Calculated properties

[r2SCAN+rVV10] 4-atom Bi cluster on the bare MgO(100) surface, most stable flat-lying geometry: d_min(Bi-Bi) in the cluster = 2.95 Å, shortest distance to a surface O atom = 3.15 Å, cluster net charge from Bader analysis = -0.11 e, net spin magnetisation of the cluster by Hirshfeld partitioning = 0.0 Bohr magnetons, cluster/support interaction energy with the isolated cluster kept at its adsorbed geometry (positive for attraction) = 1.13 eV
[r2SCAN+rVV10] Bi_6/(2×1)-O/W(110) (θ_O = 0.5 ML, O at 3-fold hollow sites), energetically preferred 3D or upright adsorption geometry: d_min(Bi-Bi) in the cluster = 3.01 Å, shortest distance to a surface W atom = 2.80 Å, cluster net charge from Bader analysis = 0.47 e, net spin magnetisation of the cluster by Hirshfeld partitioning = 0.0 Bohr magnetons, cluster/support interaction energy with the isolated cluster kept at its adsorbed geometry (positive for attraction) = 9.49 eV
[r2SCAN+rVV10] 4-atom Bi cluster on the bare GaAs(110) surface, most stable flat-lying geometry: d_min(Bi-Bi) in the cluster = 3.04 Å, shortest distance to a surface Ga atom = 2.71 Å, cluster net charge from Bader analysis = 0.42 e, net spin magnetisation of the cluster by Hirshfeld partitioning = 0.0 Bohr magnetons, cluster/support interaction energy with the isolated cluster kept at its adsorbed geometry (positive for attraction) = 5.41 eV
[r2SCAN+rVV10] 6-atom Bi cluster on the bare ZrN(100) surface, energetically preferred 3D or upright adsorption geometry (remark: the program warned about an electronic state): d_min(Bi-Bi) in the cluster = 2.96 Å, shortest distance to a surface N atom = 2.83 Å, cluster net charge from Bader analysis = -2.11 e, net spin magnetisation of the cluster by Hirshfeld partitioning = 0.0 Bohr magnetons, cluster/support interaction energy with the isolated cluster kept at its adsorbed geometry (positive for attraction) = 8.14 eV
[r2SCAN+rVV10] Bi cluster of 5 atoms on β-Si3N4(10-10) carrying 4.5 NH2/nm² and 4.5 NH/nm², most stable flat-lying geometry: d_min(Bi-Bi) in the cluster = 2.82 Å, shortest distance to a surface H atom = 3.03 Å, cluster net charge from Bader analysis = 0.03 e, net spin magnetisation of the cluster by Hirshfeld partitioning = 0.9 Bohr magnetons, cluster/support interaction energy with the isolated cluster kept at its adsorbed geometry (positive for attraction) = 0.81 eV